First-principles data

DFT-PBE predicts that PtPdSn$_{2}$ [#164] has a density of states within about 0.2 eV of the Fermi energy of 0.437 states/eV per atom, an average v$_{F}$ of 8.513 10⁵ m/s, a G$_{H}$ of 34.84 GPa, an E$_{VRH}$ of 94.78 GPa, a C$_{11}$ of 142.0 GPa and a C$_{12}$ of 105.7 GPa.